First-principles data

| crystal | system | theory | remark | core-level Br 3d5/2 binding-energy shift (relative to Br bonded to Hf in gaseous HfBr4) [eV] | initial-state part of the Br 3d5/2 shift (relative to Br bonded to Hf in gaseous HfBr4) [eV] | final-state (screening) part of the Br 3d5/2 shift (relative to Br bonded to Hf in gaseous HfBr4) [eV] |
|---|---|---|---|---|---|---|
| OH-terminated m-HfO₂(1̄11) (terminal OH: 2.3 nm⁻², bridging OH: 2.3 nm⁻²) | Br atom (in Br2HHfO; bonded to Hf) of the adsorbed product of the step O-HfBr3* + H2O → O-HfBr2(OH)* + HBr (earlier: HfBr4 binds at O-H and loses Br as HBr), adsorbed at a surface density of 0.76 × 10¹⁴ per cm² | r²SCAN ΔSCF on r²SCAN+rVV10 geometries | not checked against measurements; the product may have lower forms | -2.12 | -1.33 | -0.79 |